DFT results

| compound | symmetry | case | functional | remark | result |
|---|---|---|---|---|---|
| InSbH6 | Fm-3m | - | r²SCAN | - | volume 15.1 Å³ per atom |
| TaPtSe4 | P-3m1 | P-3m1 order with 50% unlike pairs | r2SCAN+D3(BJ) | - | volume 22.5 Å³ per atom |
| monoclinic Zn₂PbHgTe₄ | C2/m | - | PET-OMat-S (machine-learned potential) | - | energy of formation -0.18 eV per atom |
| LiAlSe2 | I-42d | - | PET-MAD-S 1.6+D3(BJ) (machine-learned potential) | - | volume 22.7 Å³ per atom |
| tetragonal K₂TeBrCl₅ | I4mm | +2.4% strain along the [100] axis, no transverse cell relaxation | HSE | doubtful: this method may have relaxed the cell to another structure than the given one | theoretical smallest direct gap 3.428 eV; energy relative to the unstrained cell 0.113 meV/atom; uniaxial stress, positive in tension 0.276 GPa |
| FeRuAg2O8 | I-4 | - | HSE | - | net moment 0.17 μB per atom |
| monoclinic Mo₂WS₂Se₄ | Cm | -2.4% (001) biaxial strain | PET-OMAD-S+D3(BJ) (machine-learned potential) | - | volume 17.4 Å³ per atom |
| hexagonal FePd₃ | P6₃/mmc | - | r²SCAN | - | volume 14.4 Å³ per atom |